{"compound": "TlGaS2", "space_group": "I4/mcm", "method": "r²SCAN+rVV10", "net spin moment [Bohr magnetons per atom]": 0.00}